Calculated properties

Calculations on a single W atom adsorbed at the B step edge (triangular microfacet) of Cu(111) with transition-state theory on PBEsol with r²SCAN+rVV10's prefactor (remark: the same calculation in r2SCAN+rVV10 missed its lab check on barriers; the adatom is metastable, as it's lower once it enters or rearranges the surface; functionals disagree on its spin) yield a hopping rate per path along the step edge, at its foot, at 25 °C of 1.7e+06 s⁻¹, a hopping rate per path along the step edge, at its foot, at 100 °C of 2.7e+07 s⁻¹, a hopping rate per path along the step edge, at its foot, at 250 °C of 6.2e+08 s⁻¹ and a hopping rate per path along the step edge, at its foot, at 400 °C of 3.5e+09 s⁻¹.
With transition-state theory on PBEsol, we obtain for a single Ti atom adsorbed at the B step edge (triangular microfacet) of Pd(111) (remark: the same calculation in r2SCAN+rVV10 missed its lab check on barriers; the adatom is metastable, as it's lower once it enters or rearranges the surface; the program warned about an electronic state) a hopping rate per path along the step edge, at its foot, at 25 °C of 1.8e+08 s⁻¹, a hopping rate per path along the step edge, at its foot, at 100 °C of 1.2e+09 s⁻¹, a hopping rate per path along the step edge, at its foot, at 250 °C of 1e+10 s⁻¹ and a hopping rate per path along the step edge, at its foot, at 400 °C of 3.4e+10 s⁻¹.
Calculations on a single Pt adatom at a type-A step edge (square microfacet) of Zr(0001) with transition-state theory on RPBE with PBEsol's prefactor (remark: the same calculation in r2SCAN+rVV10 missed its lab check on barriers; the program warned about an electronic state; the slab's magnetism may be an artefact) yield a hopping rate per path along the step edge, at its foot, at 25 °C of 2800 s⁻¹, a hopping rate per path along the step edge, at its foot, at 100 °C of 180000 s⁻¹, a hopping rate per path along the step edge, at its foot, at 250 °C of 1.9e+07 s⁻¹ and a hopping rate per path along the step edge, at its foot, at 400 °C of 2.6e+08 s⁻¹.
Calculations on a single Sb adatom at a type-A step edge (square microfacet) of Ag(111) with transition-state theory on RPBE with r²SCAN+rVV10's prefactor (remark: the same calculation in r2SCAN+rVV10 missed its lab check on barriers) yield a hopping rate per path along the step edge, at its foot, at 25 °C of 1.4e+06 s⁻¹, a hopping rate per path along the step edge, at its foot, at 100 °C of 2.5e+07 s⁻¹, a hopping rate per path along the step edge, at its foot, at 250 °C of 6.8e+08 s⁻¹ and a hopping rate per path along the step edge, at its foot, at 400 °C of 4.2e+09 s⁻¹.
With transition-state theory on RPBE with r²SCAN+rVV10's prefactor, we obtain for a Sn monomer at a close-packed step on Au(100) (remark: the same calculation in r2SCAN+rVV10 missed its lab check on barriers) a hopping rate per path along the step edge, at its foot, at 25 °C of 5.5e+06 s⁻¹, a hopping rate per path along the step edge, at its foot, at 100 °C of 7.5e+07 s⁻¹, a hopping rate per path along the step edge, at its foot, at 250 °C of 1.5e+09 s⁻¹ and a hopping rate per path along the step edge, at its foot, at 400 °C of 7.8e+09 s⁻¹.
With transition-state theory on r²SCAN+rVV10, we obtain for a Pt monomer at a close-packed step on Al(100) (remark: this method missed its lab check on barriers; the prefactor is assumed, and may be tenfold off) a hopping rate per path along the step edge, at its foot, at 25 °C of 0.078 s⁻¹, a hopping rate per path along the step edge, at its foot, at 100 °C of 43 s⁻¹, a hopping rate per path along the step edge, at its foot, at 250 °C of 56000 s⁻¹ and a hopping rate per path along the step edge, at its foot, at 400 °C of 3e+06 s⁻¹.
With transition-state theory on r²SCAN+rVV10, we obtain for a single In adatom at an A step (with a square microfacet) of Zn(0001) (remark: this method missed its lab check on barriers; only a scale, as the barrier is under 3 kT) a hopping rate per path along the step edge, at its foot, at 25 °C of 6.8e+10 s⁻¹, a hopping rate per path along the step edge, at its foot, at 100 °C of 1.2e+11 s⁻¹, a hopping rate per path along the step edge, at its foot, at 250 °C of 2.4e+11 s⁻¹ and a hopping rate per path along the step edge, at its foot, at 400 °C of 3.4e+11 s⁻¹.
With transition-state theory on PBEsol, we obtain for a single Ni adatom at a B step (with a triangular microfacet) of Ru(0001) (remark: the same calculation in r2SCAN+rVV10 missed its lab check on barriers) a hopping rate per path along the step edge, at its foot, at 25 °C of 2400 s⁻¹, a hopping rate per path along the step edge, at its foot, at 100 °C of 140000 s⁻¹, a hopping rate per path along the step edge, at its foot, at 250 °C of 1.5e+07 s⁻¹ and a hopping rate per path along the step edge, at its foot, at 400 °C of 1.9e+08 s⁻¹.
Calculations on a single Ni adatom at a type-A step edge (square microfacet) of Re(0001) with transition-state theory on PBEsol with r²SCAN+rVV10's prefactor (remark: the same calculation in r2SCAN+rVV10 missed its lab check on barriers) yield a hopping rate per path along the step edge, at its foot, at 25 °C of 0.00022 s⁻¹, a hopping rate per path along the step edge, at its foot, at 100 °C of 0.45 s⁻¹, a hopping rate per path along the step edge, at its foot, at 250 °C of 2700 s⁻¹ and a hopping rate per path along the step edge, at its foot, at 400 °C of 330000 s⁻¹.
With transition-state theory on r²SCAN+rVV10 with RPBE's prefactor, we obtain for a single Ir adatom at a type-A step edge (square microfacet) of Ni(111) (remark: this method missed its lab check on barriers) a hopping rate per path along the step edge, at its foot, at 25 °C of 5.3 s⁻¹, a hopping rate per path along the step edge, at its foot, at 100 °C of 1200 s⁻¹, a hopping rate per path along the step edge, at its foot, at 250 °C of 590000 s⁻¹ and a hopping rate per path along the step edge, at its foot, at 400 °C of 1.8e+07 s⁻¹.